## bare NiSi(010), in the setting Pnma, whose b is the shortest axis, surface Ni atom (bonded to H and 5 Si, and to Si of the adsorbate; 0.2 Å above the adsorbate-free surface's top heavy atom) beside intact adsorbed trisilylamine, coverage 0.89 per nm²
r²SCAN+rVV10 results
remark: the thin slab distorts; the surface is metastable, as it has a lower form; partly dissociated, with a bond stretched by over 18%; at best metastable, as a reacted form is lower
bond distance R(Ni–H): 1.59 Å
shortest Ni–Si bond length: 2.31 Å
maximum Ni–Si bond length: 2.73 Å
Ni–Si(ads) bond length: 2.31 Å

## bare NiAl(110) surface, surface Ni atom (bonded to H, 6 Al and 4 Ni, and to Si of the adsorbate; 0.1 Å above the adsorbate-free surface's top heavy atom; one of 2 alike) beside intact adsorbed SiH3Cl, θ = 1.08 nm⁻²
r²SCAN+rVV10 results
remark: partly dissociated, with a bond stretched by over 18%; at best metastable, as a reacted form is lower
bond distance R(Ni–H): 1.53 Å
shortest Ni–Al bond length: 2.51 Å
maximum Ni–Al bond length: 2.57 Å
minimum Ni–Ni bond length: 2.80 Å
Ni-Ni bond length (max): 2.96 Å
Ni–Si(ads) bond length: 2.27 Å